compound; symmetry; method; remark; heat of formation [eV per atom]
ordered Cs0.5K0.5ZnSb0.5P0.5; C2/m, No. 12; PET-MAD-S 1.6 (machine-learned potential); -; -0.54
NbCr6SnGe5; P-6m2; SCAN; doubtful: it includes the strain energy of another functional's geometry; -0.02
Ca3Pt3Ni2PdGe6; F222, No. 22; MACE-MPA-0 (machine-learned potential); -; -0.68
TaRu6Ga5; Cmmm; PET-MAD-S 1.6 (machine-learned potential); -; -0.44
LaRhSn2; Cmcm, No. 63; BEEF-vdW; doubtful: it includes the strain energy of another functional's geometry; -0.72
TaCu2; P6/mmm, No. 191; PET-OMat-S (machine-learned potential); -; 0.04
Zr4NbZn5; P4/mmm, No. 123; HSE06; doubtful: it includes the strain energy of another functional's geometry; -0.21
CoTiRhSe4; Cm, No. 8; PBEsol; -; -0.68